Simulation summary

At the LDA on r2SCAN+rVV10 geometries level, a freestanding HfO2 membrane with (-111) faces and 5 cation layers, derived from the monoclinic P21/c polymorph (adsorbate density 4 H2O/44 Å² on each face) (remark: not checked against measurements; some molecules are loosely bound and turn easily; sensitive to the arrangement of H) shows an absolute difference in E_vac between the top and bottom surfaces of 0.06 eV.
At the PBEsol on r2SCAN+rVV10 geometries level, a freestanding ZrO2 membrane with (-111) faces and 5 cation layers, derived from the monoclinic P21/c polymorph (adsorbate density 6 H2O/44 Å² on each face) (remark: not checked against measurements; some molecules are loosely bound and turn easily; sensitive to the arrangement of H) shows an absolute difference in E_vac between the top and bottom surfaces of 0.01 eV.
At the r2SCAN+rVV10 level, a freestanding Hf0.5Zr0.5O2 membrane with (010) faces and 6 cation layers, derived from the monoclinic P21/c polymorph (Hf/Zr alternating plane by plane, after adsorption of 2 NH3 per side per 27 Å² cell) (remark: not checked against measurements; sensitive to the arrangement of H) shows an absolute difference in E_vac between the top and bottom surfaces of 0.08 eV and a change in ionization potential relative to the bare film (from the bulk VBM, averaged over both surfaces) of -3.40 eV.